Simulation summary

Ti2TaSb (P4/mmm), (110)-oriented surface, d_slab = 7.3 Å
functional: SOGGA
remark: doubtful: it includes the strain energy of another functional's geometry
surface formation energy: 1.8 J/m²

KNaZnSe2 (C2/c), (001)-oriented surface, d_slab = 5.4 Å
functional: PBEsol
surface formation energy: 0.3 J/m²